First-principles data

Crystal; Symmetry; Theory; Result
elemental ruthenium; Fmm2; r2SCAN; distance between nearest ruthenium atoms 2.59 angstrom
Y-Ir-Zn compound YIr₂Zn₃; P6/mmm; r2SCAN; "Ir–Zn nearest-neighbor distance 2.53 angstrom; Y–Ir nearest-neighbor distance 2.98 angstrom"
ordered IrSn₀.₇₅Si₀.₂₅; Pm; r2SCAN; "Ir–Si nearest-neighbor distance 2.44 angstrom; Ir–Sn nearest-neighbor distance 2.58 angstrom"
lithium niobium chloride LiNb₆Cl₁₉; Pmma; r2SCAN+rVV10; "Nb–Cl nearest-neighbor distance 2.39 angstrom; Li–Cl nearest-neighbor distance 2.49 angstrom"
Hf-Ir-Ga compound HfIrGa₅; P4/mmm; r2SCAN; "Ir–Ga nearest-neighbor distance 2.52 angstrom; distance between nearest gallium atoms 2.74 angstrom; Hf–Ga nearest-neighbor distance 2.86 angstrom"
RbH₂PO₃Se; Cm; r2SCAN; "H–O nearest-neighbor distance 1.01 angstrom; P–O nearest-neighbor distance 1.52 angstrom; P–Se nearest-neighbor distance 2.13 angstrom; Rb–O nearest-neighbor distance 3.09 angstrom"
CuAuS4; P2/c; r2SCAN; "distance between nearest sulfur atoms 2.08 angstrom; Cu–S nearest-neighbor distance 2.30 angstrom; Au–S nearest-neighbor distance 2.40 angstrom"
Ca2NiZn2P3; P63/mmc; r2SCAN; "Ni–P nearest-neighbor distance 2.27 angstrom; Zn–P nearest-neighbor distance 2.39 angstrom; Ca–P nearest-neighbor distance 2.91 angstrom"
gold vanadium telluride Au₃VTe₄; P-43m; r2SCAN+rVV10; "V–Te nearest-neighbor distance 2.66 angstrom; Au–Te nearest-neighbor distance 2.67 angstrom"
potassium lithium titanium sulfide KLiTiS₃; C2/c; r2SCAN; "Ti–S nearest-neighbor distance 2.21 angstrom; Li–S nearest-neighbor distance 2.46 angstrom; K–S nearest-neighbor distance 3.26 angstrom"
lithium manganese tin oxide Li₄Mn₃Sn₅O₁₆; Cm; r2SCAN+U; "Li–O nearest-neighbor distance 1.79 angstrom; Mn–O nearest-neighbor distance 1.95 angstrom; Sn–O nearest-neighbor distance 2.01 angstrom"
RbGdTeS; R3m; r2SCAN+rVV10; "Gd–S nearest-neighbor distance 2.83 angstrom; Gd–Te nearest-neighbor distance 3.09 angstrom; Rb–S nearest-neighbor distance 3.38 angstrom"
V-Pt-Ga compound VPt₈Ga₂; C2/m; r2SCAN; "Pt–Ga nearest-neighbor distance 2.54 angstrom; V–Pt nearest-neighbor distance 2.65 angstrom"
Sc-Ru-Rh-Ga compound ScRuRhGa; F-43m; r2SCAN; "Ru–Ga nearest-neighbor distance 2.68 angstrom; Sc–Rh nearest-neighbor distance 2.68 angstrom; Sc–Ru nearest-neighbor distance 2.68 angstrom"
Sc₆SiSe₃S₂; C2/m; r2SCAN; "Sc–Si nearest-neighbor distance 2.59 angstrom; Sc–S nearest-neighbor distance 2.62 angstrom; Sc–Se nearest-neighbor distance 2.76 angstrom"
C24H40O2; P-1; r2SCAN+rVV10; "C–H nearest-neighbor distance 1.09 angstrom; distance between nearest carbon atoms 1.35 angstrom; C–O nearest-neighbor distance 1.36 angstrom"